Calculated properties

According to r2SCAN with HSE06 band edges, W on Si's site in diamond cubic Si (Fd-3m) (remark: a charge may not be stable; a further charge may be stable) has a highest stable charge q of 0.00 e and a lowest stable charge state of -1 e.
At the HSE06 hybrid DFT level, a H atom occupying an O lattice site in bromellite (BeO) (remark: the carriers may be the host's own; a further charge may be stable; this method missed its lab check) shows a highest stable charge q of 1 e and a lowest stable charge state of -1 e.
According to DD-RSH-CAM, an interstitial N atom in 2H-MoS2 (P63/mmc) (remark: a lower state may be missing; this method missed its lab check) has a highest stable charge q of 0.00 e and a lowest stable charge state of -1 e.
At the HSE06 hybrid DFT level, interstitial Pt in bixbyite In2O3 (Ia-3) (remark: a further charge may be stable; a lower state may be missing; this method missed its lab check) shows a highest stable charge q of 4 e and a lowest stable charge state of 0.00 e.
At the DD-RSH-CAM level, an interstitial Mg atom in CuAu-I GaAlAs2 (atomically ordered alloy) (remark: a further charge may be stable; a lower state may be missing; this method missed its lab check) shows a highest stable charge q of 2 e.
According to DD-RSH-CAM, a Mo atom occupying a Si lattice site in HfSiO4 (I41/amd) (remark: a further charge may be stable) has a highest stable charge q of 2 e.
According to r2SCAN with HSE06 band edges, In on Li's site in ferroelectric LiNbO3 (R3c) (remark: a further charge may be stable) has a highest stable charge q of 2 e and a lowest stable charge state of 1 e.
According to dielectric-dependent range-separated hybrid r2SCAN, Zr-site Mn in free-standing 1T-ZrSe2 single layer has a highest accessible stable charge state q of 0.00 e and a most negative stable charge state of -2 e.